At the AM05 level, HfTaN [Pm, no. 6] shows an average DOS within approximately ±0.4 eV of the Fermi level of 0.363 states/eV per atom.
At the DFT (r2SCAN) level, HfV4C3 [P63/mmc] shows an average DOS within approximately ±0.4 eV of the Fermi level of 0.669 states/eV per atom.
According to DFT (r2SCAN), ZrTi3Si8 [Amm2] has an average DOS within approximately ±0.4 eV of the Fermi level of 0.263 states/eV per atom.
According to DFT-LDA, Zr₃CN₂ [C2/m, no. 12] (C2/m site ordering, fraction of unlike pairs = 44%) has an average DOS within approximately ±0.4 eV of the Fermi level of 0.287 states/eV per atom.
According to DFT (PBE), Ni₉Sn₂Sb [I4/mmm, no. 139] (-1.5% axial strain in the [100] direction) (remark: doubtful: the average over energy may be far from the value at the Fermi level itself, and can even change the other way) has an average DOS within approximately ±0.4 eV of the Fermi level of 0.862 states/eV per atom.
At the DFT (r2SCAN) level, pyrite-type platinum diantimonide [Pa3̄, no. 205] (+3% (001) biaxial strain, out-of-plane dimension fixed) shows an average DOS within approximately ±0.4 eV of the Fermi level of 0.192 states/eV per atom, a strain energy of 35.06 meV atom⁻¹ and a mean in-plane stress σ∥ (positive = tensile) of 7.464 GPa.
According to PBE+D3(BJ), Sn3SiTe8 [P-3m1] has an average DOS within approximately ±0.4 eV of the Fermi level of 0.538 states/eV per atom.
According to DFT (r2SCAN), ordered CoGe₀.₂₅Si₀.₇₅ [P2₁, no. 4] (+3.6% strain along the [010] axis, no transverse cell relaxation) has an average DOS within approximately ±0.4 eV of the Fermi level of 0.497 states/eV per atom, a strain energy of 14.71 meV atom⁻¹ and a uniaxial stress (tension positive) of 10.88 GPa.
In the lab, FeGe (hexagonal, P6/mmm) shows an ordered moment of 1.7 μB (for Fe, neutron diffraction). At the WC level, hexagonal FeGe [P6/mmm] (spins ferromagnetic) shows an average DOS within approximately ±0.4 eV of the Fermi level of 0.798 states/eV per atom, a spin polarization near the Fermi level of -54.34 % and a largest single-site spin moment (m_max) of 1.345 μB.
At the rev-vdW-DF2 level, W2V2Se3Te5 [P3m1] (spins alternating (0001) planes) shows an average DOS within approximately ±0.4 eV of the Fermi level of 0.396 states/eV per atom, a largest single-site spin moment (m_max) of 0.809 μB and a ΔE with respect to the FM-initialized state of 0.04 meV per V atom.
According to DFT (PBEsol), NbW₂Mo₂Si₁₀ [Fmmm, no. 69] (+1.6% (100) biaxial strain, out-of-plane dimension fixed) has an average DOS within approximately ±0.4 eV of the Fermi level of 0.226 states/eV per atom, a strain energy of 11.84 meV atom⁻¹ and a mean in-plane stress σ∥ (positive = tensile) of 8.530 GPa.
According to DFT (PBEsol), SrNiO₂ [Pnma, no. 62] has an average DOS within approximately ±0.4 eV of the Fermi level of 0.494 states/eV per atom, a spin polarization near the Fermi level of -37.23 % and a largest single-site spin moment (m_max) of 0.986 μB.
According to DFT (PBEsol), Fe2CoCu [I4/mmm] has an average DOS within approximately ±0.4 eV of the Fermi level of 0.819 states/eV per atom, a spin polarization near the Fermi level of -33.60 %, a largest single-site spin moment (m_max) of 2.582 μB and a total-energy difference E − E(ordered Pmmm) of -13.34 meV atom⁻¹.
At the DFT (PBEsol) level, ZrTa₄W₃C₈ [R3m, no. 160] shows an average DOS within approximately ±0.4 eV of the Fermi level of 0.380 states/eV per atom.
At the DFT (PBE) level, MoSn3S8 [R-3m] shows an average DOS within approximately ±0.4 eV of the Fermi level of 0.477 states/eV per atom.
According to optB88-vdW+U, EuBi₃ [P4/mmm, no. 123] (lattice parameters set to EuSn₃ values) has an average DOS within approximately ±0.4 eV of the Fermi level of 0.506 states/eV per atom and a largest single-site spin moment (m_max) of 6.732 μB.
At the TPSS level, Ti₂MoWSi₈ [C222, no. 21] shows an average DOS within approximately ±0.4 eV of the Fermi level of 0.354 states/eV per atom.
According to GFN1-xTB (tight binding), ZrWMo2S8 [Pmm2] (+2% uniaxial strain along [100]) (remark: doubtful: it relaxed to a cell whose proportions differ from the given one's by over 8%) has an average DOS within approximately ±0.4 eV of the Fermi level of 0.337 states/eV per atom, a strain energy of 2.811 meV atom⁻¹ and a uniaxial stress (tension positive) of 2.311 GPa.
At the TPSS level, PtTi [P4/mmm, no. 123] shows an average DOS within approximately ±0.4 eV of the Fermi level of 1.119 states/eV per atom.
According to DFT (PBEsol), Co₃Ni₅Si₃Ge [Pm, no. 6] (shear strain of +1.12% between the [001] and [100] directions) has an average DOS within approximately ±0.4 eV of the Fermi level of 0.628 states/eV per atom, a strain energy of 0.267 meV atom⁻¹ and a τ of 0.731 GPa.
At the DFT (PBEsol) level, SnSi11 [P3m1] (-1.5% biaxial strain in the (0001) plane) shows an average DOS within approximately ±0.4 eV of the Fermi level of 0.090 states/eV per atom, a strain energy of 6.287 meV atom⁻¹ and a mean in-plane stress σ∥ (positive = tensile) of -3.159 GPa.
At the DFT (r2SCAN) level, V₂TaNbO₈ [Immm, no. 71] (ferromagnetically ordered) shows an average DOS within approximately ±0.4 eV of the Fermi level of 0.395 states/eV per atom, a spin polarization near the Fermi level of 92.36 % and a largest single-site spin moment (m_max) of 1.771 μB.
At the DFT (PBE) level, MgRuSn4 [I4/mcm] (-1.2% biaxial strain in the (001) plane) (remark: doubtful) shows an average DOS within approximately ±0.4 eV of the Fermi level of 0.251 states/eV per atom.
According to DFT (PBE), Ta₄WTi₂C₇ [Cm, no. 8] (-2.4% (001) biaxial strain, out-of-plane dimension fixed) (remark: doubtful: the average over energy may be far from the value at the Fermi level itself, and can even change the other way) has an average DOS within approximately ±0.4 eV of the Fermi level of 0.313 states/eV per atom.
According to MS2, MgAl [R-3m] has an average DOS within approximately ±0.4 eV of the Fermi level of 0.412 states/eV per atom.
At the r2SCAN+rVV10 level, Hf₄ZrSe₉Te [P3m1, no. 156] shows an average DOS within approximately ±0.4 eV of the Fermi level of 0.094 states/eV per atom.
At the PBE+D3(BJ) level, MoTaS2Se2 [P3m1] (on the lattice of MoReS2Se2) shows an average DOS within approximately ±0.4 eV of the Fermi level of 0.348 states/eV per atom.
According to r2SCAN+D3(BJ), α-silver difluoride ((001) in-plane biaxial strain of +1%) has an average DOS within approximately ±0.4 eV of the Fermi level of 0.486 states/eV per atom, a strain energy of 0.797 meV atom⁻¹ and a mean in-plane stress σ∥ (positive = tensile) of 1.220 GPa.
According to TPSS, LuMn₄Al₈ [I4/mmm, no. 139] (under 4 GPa pressure) has an average DOS within approximately ±0.4 eV of the Fermi level of 0.592 states/eV per atom.
At the DFT (r2SCAN) level, Nb₂CN [C2/m, no. 12] (+3% axial strain in the [100] direction) shows an average DOS within approximately ±0.4 eV of the Fermi level of 0.332 states/eV per atom, a strain energy of 13.67 meV atom⁻¹ and a uniaxial stress (tension positive) of 12.54 GPa.
According to DFT (PBE), Fe₃Co₂Ni [P2/m, no. 10] has an average DOS within approximately ±0.4 eV of the Fermi level of 0.886 states/eV per atom, a spin polarization near the Fermi level of -64.95 % and a largest single-site spin moment (m_max) of 2.761 μB.
At the DFT (PBEsol) level, NbMoV2O8 [Pmmm] shows an average DOS within approximately ±0.4 eV of the Fermi level of 0.536 states/eV per atom, a spin polarization near the Fermi level of 56.04 % and a largest single-site spin moment (m_max) of 1.544 μB.